Calculated properties

formula, case, functional, remark, "difference of the Ge 2p binding energy from that of gaseous GeH4 (the solid's counted from the valence band maximum of GaN, and the gas's from the vacuum level) [eV]"
SiO₂ on the polar planes of GaN, added Ge atom (bonded to 3 N at 1.99 to 2.08 Å; 0.4 Å into the GaN from the interface at the Ga face (0001) of GaN) at a Ga dangling bond (backed by three N) with Ge in place of the Ga (charge 0; 0.4 Å into the GaN from the interface at the Ga face (0001) of GaN) in a stack, r2SCAN ΔSCF on HSE06 geometries, atoms' shifts narrowly missed their lab check; one small model of the interface, -8.83